Simulation summary

PET-OMAD-S (machine-learned potential) gives the (11-20) surface of VNiF [R3m] (3.9 Å film) a surface energy of 1.48 J/m².
GGA-PBE predicts that a (11-20)-oriented AuAgAl surface [R3m] (4.4 Å thick film) (remark: doubtful: it includes the strain energy of another functional's geometry) has a surface energy of 0.92 J/m².
revPBE gives a (11-20)-oriented hexagonal molybdenum phosphide surface (6.4 Å thick film) (remark: doubtful: it includes the strain energy of another functional's geometry) a surface energy of 2.25 J/m².
r²SCAN gives a (001)-oriented yttrium phosphide surface [Fm-3m] (16.8 Å thick film) a surface energy of 0.81 J/m².